Simulation summary

Q: What does rev-vdW-DF2//r²SCAN+rVV10 give for tricarbonyl(trimethylenemethane)ruthenium adsorbed on a full inhibitor layer of aniline (bound by aniline → C6H6N* + ½ H2; 3.7 per nm²) on pristine Cu(110) (surface cell area 1.08 nm²) (remark: not checked against measurements)?
A: The non-dissociative adsorption energy (negative if bound) is -0.52 eV.